Calculated properties

Crystal & Space group & Case & Method & Remark & Result & experimental value \\
\hline
CaAu$_2$In & Fm-3m & - & TPSS & - & formation energy from the elements -0.6 eV per atom & - \\
barium zirconium sulfide & R-3c & - & DFT-r2SCAN & doubtful & harmonic average of the effective mass of holes over crystal directions 0.381 m₀ & - \\
B$_2$NAs & I-42d & - & DFT (LDA) & doubtful: it includes the strain energy of another functional's geometry & formation energy from the elements -0.4 eV per atom & - \\
iron(II) pyrophosphate & C2/m & - & DFT-PBEsol & - & formation energy from the elements -1.8 eV per atom & - \\
Pd2AuZn6 & P-62m & - & DFT-PBEsol & - & lowest optical-branch frequency at the BZ center (negative for an imaginary mode) 27.99 cm^-1; phonon contribution to the basal-plane electrical resistivity at 300 K 8.408 μΩ-cm; c-axis resistivity due to electron-phonon scattering at 300 K 17.20 μΩ-cm; electron-phonon coupling parameter 0.398; conduction-electron mean free path at 300 K 11.34 nm & - \\
ordered Ga$_{0.5}$Al$_{0.5}$As$_{0.5}$Sb$_{0.5}$ & Pmm2 & under an applied pressure of 4.5 GPa & PBEsol+D3 & - & calculated lowest direct band-gap energy E$_{dir}$ 0.543 eV & - \\
RbPBr$_6$ & C2/m & - & DFT-PBEsol & doubtful: the gap is so narrow that the bands may be inverted & harmonic average of the effective mass of holes over crystal directions 0.758 m₀ & - \\
HfO2 & P42/nmc & - & DFT-HSE06 & - & a 3.576 Å; c-axis lattice parameter 5.185 Å; D$_{calc}$ 10.54 g/cm³; ⟨d$_{NN}$⟩ 2.064 Å; min. O–1NN distance 2.064 Å; distance from O to its farthest first-shell neighbor 2.064 Å & HfO2 (phase not stated): density 10.2 g/cm³ \\